First-principles data

Formula, Case, Functional, Remark, Result
amorphous Na2Si2O5, "reaction Si-O + HF → Si-F + H-O of one molecule with one Si-O bond, at one 1.64 Å bond picked as typical, with the attacked Si bonded to 4 O, and the leaving O to 2 Si at an angle of 130° to the bond, in the product", r²SCAN+rVV10, a learned potential made the glass; other bonds change too, Si–O distance for the scissile bond (attacked to departing atom) 3.04 Å; separation between the Si under attack and the incoming molecule's F 1.63 Å; interatomic distance between the reacting molecule's F and the migrating H 2.74 Å; r(leaving O···transferred H) 1.02 Å
amorphous Zn2SiO4, "reaction Si-O + CH3OH → Si-OCH3 + H-O of one molecule with one Si-O bond, at one 1.65 Å bond picked as typical, with the attacked Si bonded to 4 O, and the leaving O to 1 Si and 2 Zn at angles of 90° and 161° to the bond, in the product", r²SCAN+rVV10, a learned potential made the glass; other bonds change too; the attacked bond doesn't fully break, Si–O distance for the scissile bond (attacked to departing atom) 1.81 Å; separation between the Si under attack and the incoming molecule's O 1.79 Å; interatomic distance between the reacting molecule's O and the migrating H 2.65 Å; r(leaving O···transferred H) 1.01 Å
"amorphous SiOC (9 at.% C, no H, modeled as Si42C10O64)", "reaction Si-O + CH3OH → Si-OCH3 + H-O of one molecule with one Si-O bond, post-reaction structure for a 1.63 Å scissile bond chosen as representative, where the attacked silicon had 4 O ligands and the leaving oxygen bound 2 Si at 134° to the bond", r²SCAN+rVV10, the glass is a bond-switching model, Si–O distance for the scissile bond (attacked to departing atom) 2.16 Å; separation between the Si under attack and the incoming molecule's O 1.65 Å; interatomic distance between the reacting molecule's O and the migrating H 2.50 Å; r(leaving O···transferred H) 0.98 Å
organosilicate glass (SiCOH) with 25% of its bridges as Si-CH2-Si (Si32C16O48H32 model), "reaction Si-O + CH3OH → Si-OCH3 + H-O of one molecule with one Si-O bond, at one 1.64 Å bond picked for a low product, with the attacked Si bonded to 3 O and 1 C, and the leaving O to 2 Si at an angle of 135° to the bond, in the product", r²SCAN+rVV10, the glass is a bond-switching model, Si–O distance for the scissile bond (attacked to departing atom) 3.78 Å; separation between the Si under attack and the incoming molecule's O 1.64 Å; interatomic distance between the reacting molecule's O and the migrating H 1.79 Å; r(leaving O···transferred H) 0.97 Å